Calculated properties

* diamond cubic Si (space group Fd-3m), Au on Si's site next to interstitial vanadium (V, which isn't a vacancy), charge 0, spin 1, about C3v symmetry, nucleus: Si with 4 Si at 2.33 to 2.36 Å, 4.79 Å from the atom with the most spin, mean of 3 alike: HSE06 hybrid DFT (remark: the isotropic part lacks core polarization) ²⁹Si A-tensor principal component of least magnitude -13.7 MHz, intermediate-magnitude principal value of the ²⁹Si hyperfine tensor -14.3 MHz, silicon-29 hyperfine interaction along the principal axis of strongest coupling -15.3 MHz
* alpha-quartz SiO<sub>2</sub>, Zr–Zr defect pair (Zr<sub>Si</sub>–Zr<sub>Si</sub>), charge +1, spin 1/2, about C1 symmetry, nucleus: Si with 4 O at 1.60 to 1.62 Å, 3.26 Å from the atom with the most spin: HSE06 hybrid DFT (remark: the isotropic part lacks core polarization) ²⁹Si A-tensor principal component of least magnitude 0.63 MHz, intermediate-magnitude principal value of the ²⁹Si hyperfine tensor 1.88 MHz, silicon-29 hyperfine interaction along the principal axis of strongest coupling 2.05 MHz